[DFT (r2SCAN)] ruthenium [Fm-3m, #225], under uniaxial tension along [210], all other stress components relaxed (remark: past the first instability in r2SCAN): shortest Ru–Ru bond length at peak stress among bonds present in the unstrained crystal = 2.62 Å, length of the longest original Ru–Ru bond at the stress maximum = 3.05 Å